DFT results

With r2SCAN+rVV10, we obtain for a C atom (in C10H15Sr; bonded to 3 C and Sr; one of 5 alike) of reacted Sr(C5Me5)2 (split into C10H15Sr (on O) and C10H16 (with H from the slab, with no bond to the surface)) on (101)-oriented α-cristobalite SiO2 with a single-silanol surface concentration of 4.9 × 10¹⁴ cm⁻² (coverage 0.61 per nm²) (remark: other products may be lower) a shortest C-C bond distance of 1.42 Å, a longest C–C bond length of 1.50 Å, an internuclear distance of the carbon-strontium bond of 2.76 Å and a z − z(top heavy atom of the adsorbate-free surface) of 2.9 Å.